formula & space group & theory & K$_{0}$ [GPa] \\
\hline
PtNb & R-3m & DFT (PBEsol) & 241 \\
BaFeTeO6 & P312 & DFT (PBEsol) & 102 \\
RuCo$_{5}$MoTa & P4/mmm & MACE-MPA-0 (machine-learned potential) & 243 \\
Mn3Co4Ga & I4/mmm & MACE-MPA-0 (machine-learned potential) & 182 \\